When a (101)-oriented surface of RbCdCl$_3$ (Pnma, no. 62) is calculated with r2SCAN+rVV10 (remark: perhaps lowered by a distortion), the surface energy is 0.37 J/m2. We ran DFT (r2SCAN) on a (20-1)-oriented surface of Ni$_7$PdSi$_8$ (P-1, no. 2) (NSP calculation) and found that its surface energy is 1.79 J/m2.